Computed values

Calculations on B1 tin carbide with DFT-PBEsol yield a density of states within about 0.2 eV of the Fermi energy of 0.424 states/eV per atom, a mean carrier speed at the Fermi energy of 6.731 10⁵ m/s and a relative total energy (R3m phase taken as zero) of 439.8 meV atom⁻¹. Calculations on SnGe2SSe5 in Cm (biaxially strained by +2.4% in the (001) plane) with AK13 yield a theoretical lowest direct band-gap energy E_dir of 1.214 eV.